PtAgBi2O6 (No. 146), neutral oxygen vacancy (VO) (3-fold site), 30-site supercell, all Δμ = 0 relative to the elemental phases | r²SCAN (remark: doubtful: it includes the strain energy of another functional's geometry) | E_form 1.64 eV
CaScAsO (No. 51), neutral antisite arsenic on the calcium sublattice (AsCa), 32-site supercell, all Δμ = 0 relative to the elemental phases | HSE (remark: doubtful: it includes the strain energy of another functional's geometry) | E_form 5.47 eV
K2MgC2O6 (No. 166), neutral oxygen vacancy (VO), 44-site supercell, all Δμ = 0 relative to the elemental phases | HSE (remark: doubtful: it includes the strain energy of another functional's geometry) | E_form 5.05 eV
MgS (No. 59), neutral magnesium vacancy (VMg) (site 2 of 2), 72-atom host supercell, S-rich regime | r²SCAN+D4 | E_form 3.20 eV